DFT results

According to LDA, the (110) face of MgIr4 [No. 87] (8.6 Å film) has a work function of 5.20 eV.

At the SevenNet-l3i5 (machine-learned potential) level, the point defect Ag(Zn) (next to 4 Nb and 8 Zn) in ZrNbZn6 [No. 123] (1 in 24) shows a substitution energy of 0.83 eV.

According to PBEsol, a neutral Sc vacancy (site 3 of 4) in Sc4HfTiO10 [Cm] (48-atom cell, from the pure elements) has a formation energy of 14.29 eV.

According to LDA, the point defect As(Sn) (site 2 of 2) in ScRu4Sn3 [No. 139] (1 in 12) has a density of states within about 0.4 eV of the Fermi level of 0.299 states/eV per atom.

At the EAM (force field) level, the (100) face of MoFePtNi [No. 119] (5.4 Å film) shows a surface energy of 2.22 J/m².

According to SevenNet-0 (machine-learned potential), the point defect B(Ge) in Sr3GeO5 [No. 140] (1 in 4) has a substitution energy of -0.70 eV.

According to PBEsol, CrPd4Au4 [I4/mmm] (remark: not the ground state) has a lowest optical phonon at the zone centre (negative if imaginary) of 82.79 cm⁻¹.

According to GW (G0W0 from HSE06), InGa3Al2Sb6 [No. 5] has a calculated widest gap near the Fermi level of 1.255 eV and a calculated gap between filled and empty levels of 1.255 eV.